First-principles data

Crystal	Symmetry	System	Theory	Effective mass of electrons [m0]	experiment
BaMg2Sb2	P-3m1	-	rev-vdW-DF2	0.28	-
ScAgS$_2$	P3m1	-	r²SCAN	0.92	-
cubic perovskite CsHgF$_3$	Pm$\bar{3}$m	-	optB88-vdW	0.33	-
calcite-type NaNO$_3$	-	-	SCAN	2.53	-
MgZn$_2$O$_3$	I$\bar{4}$m2	under uniaxial strain of +3% in the [001] direction	RPBE+D3	0.23	-
CdS	P6$_3$mc	constrained to the CdSe lattice	LDA	0.09	unstrained CdS (P63mc): electron mass = 0.2 m_e (300 K)
KLi3Br4	Pm-3m	-	PBE+D3	0.38	-
KZnP	P$\bar{6}$m2	-	SCAN	0.53	-
HfNiSi	F$\bar{4}$3m	-	GGA-PBEsol	0.60	-
Mg$_2$SiO$_4$	Fd$\bar{3}$m	at 2.5 GPa	revTPSS	0.37	-
AlB$_2$N$_2$P	I$\bar{4}$m2	under biaxial strain of +2.4% in the (001) plane	WC	0.35	-
In$_2$AlN$_3$	P$\bar{3}$m1	under uniaxial strain of +2.4% in the [0001] direction	GGA-PBEsol	0.12	-
Al2AsP	P-4m2	-	r²SCAN	0.30	-
rock-salt PbSe	Fm-3m	+3% uniaxial strain along [001]	WC	0.12	unstrained PbSe (Fm-3m): electron mass = 0.3 m_e (average weighted mass)
B$_6$P	R$\bar{3}$m	under biaxial strain of +1.2% in the (0001) plane	vdW-DF-C09	0.38	-
MgGeN2	R-3m	-	GLLB-SC	0.46	-